r2SCAN+rVV10 predicts that (C<sub>4</sub>H<sub>4</sub>N<sub>2</sub>)(C<sub>6</sub>H<sub>2</sub>O<sub>2</sub>F<sub>4</sub>) in P-1, no. 2 has an average net Bader charge per C atom of 0.59 e, an average net Bader charge per H atom of 0.30 e, an average net Bader charge per O atom of -1.21 e, an average net Bader charge per N atom of -1.30 e and an average net Bader charge per F atom of -0.68 e.
r2SCAN gives Ba4Rh2In3 in C2/m an average net Bader charge per Ba atom of 0.96 e, an average net Bader charge per Rh atom of -1.16 e and an average net Bader charge per In atom of -0.50 e.
r2SCAN gives Zr<sub>2</sub>Ti<sub>3</sub>Ni<sub>2</sub> in C2/m, no. 12 an average net Bader charge per Zr atom of 1.06 e, an average net Bader charge per Ti atom of 0.66 e and an average net Bader charge per Ni atom of -2.05 e.
r2SCAN gives Cs<sub>3</sub>Hg<sub>2</sub>F<sub>7</sub> in I4/mmm, no. 139 an average net Bader charge per Cs atom of 0.92 e, an average net Bader charge per Hg atom of 1.30 e and an average net Bader charge per F atom of -0.76 e.
r2SCAN gives Mg<sub>2</sub>Rh<sub>2</sub>B in Cmmm, no. 65 an average net Bader charge per Mg atom of 1.58 e, an average net Bader charge per Rh atom of -1.45 e and an average net Bader charge per B atom of -0.25 e.
r2SCAN predicts that SrMn<sub>7</sub>N<sub>10</sub> in Pc, no. 7 has an average net Bader charge per Sr atom of 1.64 e, an average net Bader charge per Mn atom of 1.55 e and an average net Bader charge per N atom of -1.25 e.
r2SCAN+U+rVV10 gives Rb2HgMnBr6 in C2/m an average net Bader charge per Rb atom of 0.87 e, an average net Bader charge per Hg atom of 0.78 e, an average net Bader charge per Mn atom of 1.36 e and an average net Bader charge per Br atom of -0.64 e.
r2SCAN+rVV10 gives Cu2CdGeTe3Se in Cm an average net Bader charge per Cu atom of 0.26 e, an average net Bader charge per Cd atom of 0.63 e, an average net Bader charge per Ge atom of 0.55 e, an average net Bader charge per Te atom of -0.35 e and an average net Bader charge per Se atom of -0.65 e.
r2SCAN gives Ca<sub>3</sub>Cu<sub>2</sub>Al<sub>2</sub> in Pbcm, no. 57 an average net Bader charge per Ca atom of 1.31 e, an average net Bader charge per Cu atom of -1.55 e and an average net Bader charge per Al atom of -0.41 e.
r2SCAN gives CuAuAl in Ama2, no. 40 an average net Bader charge per Cu atom of -0.27 e, an average net Bader charge per Au atom of -1.54 e and an average net Bader charge per Al atom of 1.81 e.
r2SCAN+U gives KCo(HCO<sub>2</sub>)<sub>3</sub> in P6<sub>3</sub>22, no. 182 an average net Bader charge per K atom of 0.90 e, an average net Bader charge per Co atom of 1.47 e, an average net Bader charge per H atom of 0.09 e, an average net Bader charge per C atom of 1.69 e and an average net Bader charge per O atom of -1.29 e.
r2SCAN gives CaGe(BO<sub>3</sub>)<sub>2</sub> in C2/c, no. 15 an average net Bader charge per Ca atom of 1.64 e, an average net Bader charge per Ge atom of 2.64 e, an average net Bader charge per B atom of 2.42 e and an average net Bader charge per O atom of -1.52 e.
r2SCAN gives Y<sub>2</sub>ScAu<sub>6</sub> in C2/m, no. 12 an average net Bader charge per Y atom of 1.80 e, an average net Bader charge per Sc atom of 1.70 e and an average net Bader charge per Au atom of -0.88 e.
r2SCAN predicts that La<sub>4</sub>FeRu<sub>3</sub>As<sub>4</sub>O<sub>4</sub> in P-42m, no. 111 has an average net Bader charge per La atom of 2.00 e, an average net Bader charge per Fe atom of 0.44 e, an average net Bader charge per Ru atom of -0.20 e, an average net Bader charge per As atom of -0.61 e and an average net Bader charge per O atom of -1.35 e.
r2SCAN predicts that KGd<sub>2</sub>CuS<sub>4</sub> in Cmcm, no. 63 has an average net Bader charge per K atom of 0.83 e, an average net Bader charge per Gd atom of 1.91 e, an average net Bader charge per Cu atom of 0.45 e and an average net Bader charge per S atom of -1.28 e.
r2SCAN predicts that CsK<sub>3</sub>Zn<sub>2</sub>Sn<sub>2</sub> in Pm, no. 6 has an average net Bader charge per Cs atom of 0.64 e, an average net Bader charge per K atom of 0.74 e, an average net Bader charge per Zn atom of -0.26 e and an average net Bader charge per Sn atom of -1.17 e.
r2SCAN+rVV10 gives Rb<sub>5</sub>CuP<sub>2</sub> in R-3m, no. 166 an average net Bader charge per Rb atom of 0.70 e, an average net Bader charge per Cu atom of -0.20 e and an average net Bader charge per P atom of -1.64 e.
r2SCAN gives Ba<sub>6</sub>MgGa<sub>2</sub> in Immm, no. 71 an average net Bader charge per Ba atom of 0.79 e, an average net Bader charge per Mg atom of -1.48 e and an average net Bader charge per Ga atom of -1.62 e.
r2SCAN+rVV10 predicts that C<sub>10</sub>H<sub>15</sub>CuN<sub>3</sub>O<sub>4</sub> in P-1, no. 2 has an average net Bader charge per N atom of -1.29 e, an average net Bader charge per H atom of 0.09 e, an average net Bader charge per Cu atom of 1.19 e, an average net Bader charge per C atom of 0.63 e and an average net Bader charge per O atom of -1.22 e.
r2SCAN predicts that Sc<sub>4</sub>RuCu<sub>2</sub> in R-3m, no. 166 has an average net Bader charge per Sc atom of 1.41 e, an average net Bader charge per Ru atom of -1.96 e and an average net Bader charge per Cu atom of -1.85 e.
r2SCAN predicts that La<sub>3</sub>YSc<sub>4</sub>O<sub>12</sub> in Pm, no. 6 has an average net Bader charge per La atom of 2.12 e, an average net Bader charge per Y atom of 2.23 e, an average net Bader charge per Sc atom of 2.07 e and an average net Bader charge per O atom of -1.41 e.
r2SCAN predicts that MgCu<sub>4</sub>Sb in F-43m, no. 216 has an average net Bader charge per Mg atom of 1.60 e, an average net Bader charge per Cu atom of -0.30 e and an average net Bader charge per Sb atom of -0.41 e.
r2SCAN+rVV10 gives K<sub>2</sub>ZnSn<sub>2</sub>Se<sub>6</sub> in P4/ncc, no. 130 an average net Bader charge per K atom of 0.82 e, an average net Bader charge per Zn atom of 0.80 e, an average net Bader charge per Sn atom of 1.29 e and an average net Bader charge per Se atom of -0.84 e.
r2SCAN+rVV10 predicts that KTe<sub>2</sub>I<sub>8</sub> in C2/m, no. 12 has an average net Bader charge per K atom of 0.88 e, an average net Bader charge per Te atom of 0.75 e and an average net Bader charge per I atom of -0.30 e.